* InAu2Sb (Pm), +0.75% [010] uniaxial strain: GGA-PBEsol (remark: without LO-TO splitting) highest zone-center phonon 141 cm-1
* Hf2ZrIr6Pt3 (C2/m), -1.5% biaxial strain in the (001) plane: GGA-PBEsol (remark: without LO-TO splitting) highest zone-center phonon 233 cm-1
* Rh3PtAl4 (Pmmm), 6 GPa: MACE-MPA-0 (machine-learned potential) (remark: without LO-TO splitting) highest zone-center phonon 335 cm-1
* HfPtSe3Te (P3m1), +1.5% equibiaxial strain in (0001): rVV10 (remark: without LO-TO splitting) highest zone-center phonon 196 cm-1